Formula  Case  Theory  Remark  Charge state stable throughout the bandgap of single-layer WSe2 [e]
twofold-coordinated O with a dangling bond (bonded to two Al) near the a-Al2O3/monolayer-WSe2 interface  depth in a-Al2O3 = 1.3 Å, relative to interface 1  HSE06+D3(BJ)  one site in one model; shallow levels aren't counted; a metastable neutral radical may be missing  -1
O dangling bond (backed by two Hf) with F in place of the O near the interface of amorphous HfO2 on monolayer WSe2  depth in a-HfO2 = 1.1 Å, relative to interface 1  HSE06+D3(BJ)  one site in one model; shallow levels aren't counted  0.00